Simulation summary

Compound & Symmetry & Theory & Calculated largest energy gap near the Fermi level [eV] & Calculated HOMO-LUMO energy gap ΔEHL [eV] \\
\hline
BaH5O3Br & P4/nmm & DD-RSH-CAM & 8.071 & 8.071 \\